DFT results

Crystal & Symmetry & Method & Volume [Å3/atom] \\
\hline
Na$_6$ZnAl$_2$ & C2/m & PBE & 28.1 \\